Simulation summary

| Formula | Space group | Case | Method | Remark | Result |
|---|---|---|---|---|---|
| anatase titania | I4_1/amd, no. 141 | Ge_Ti, total spin moment of 1 μB in the +1 charge state and 0 μB in the 0 charge state | r2SCAN + one-dimensional multiphonon theory with HSE06 coupling | one charge would lose its carrier to a band; the host also self-traps holes; from an extrapolated curve; such values missed their lab check badly, and real capture can be far faster | σ_p(T = 300 K) for direct multiphonon capture of a hole at a defect of charge 0 3.4e-17 cm² |
| Ni(CH2CHCH2)2* → Ni(CH2CHCH2)(CH2CCH2)* + H* on the Ni-terminated (100) surface of δ-Ni2Si (b < a < c setting) with 8.6 SiCl/nm² preadsorbed | - | in-plane cell area 1.05 nm² | RPBE//rev-vdW-DF2 | the layer has a lower arrangement that the search missed; the surface itself rearranges; the layer rearranges into a higher form than its reference, and a lower one may exist; the barrier may be too low, as DFT didn't follow the whole path; the reactant is unbound in this method, so this means little | E_TS − E_IS, with the adsorbed reactant as initial state 6.24 eV |
| the third transition state in the aqueous cleavage of the Ge-Ge bond of GeH3-GeH3 (a cluster model of germanium) by F⁻ with NH4⁺ | - | 3 further explicit waters, etchant at 1 mol/L, its parts already together, direct path with no adduct; at this point: H transfer | ωB97M-V/SMD//B3LYP-D4 | - | partial charge on the central Ge from IAO population analysis 0.82 e; partial charge on the leaving germanium from intrinsic atomic orbital analysis -0.11 e |
| [Ta(C6H4O2)2(OH)2]- in aqueous media | - | distorted octahedral, singlet, ligand bound by 4 phenolic O; ligand, in any protonation state: catecholate | ωB97M-V/SMD//B3LYP-D4 with no outer waters | - | ε_HOMO -7.738 eV; energy of the lowest unoccupied molecular orbital (which may be diffuse) 0.827 eV; Gibbs energy of solvation in a continuum solvent -222.7 kJ/mol; dipole moment in the center-of-mass frame 0.69 D |